formula & space group & method & threshold energy for direct absorption of 1 per micrometer [eV] & calculated onset–gap separation (E_onset − E_gap) [eV] & threshold energy for direct absorption of 10 per micrometer [eV] & direct contribution to the absorption coefficient at 589 nm [per μm] & ideal solar cell efficiency η (thickness L = 0.5 μm, direct absorption) [%] \\
\hline
RbTlThBr6 & P-31c & r2SCAN+rVV10 shifted to the HSE06 gap & 4.63 & 0.11 & 4.96 & 0.00 & 0.0 \\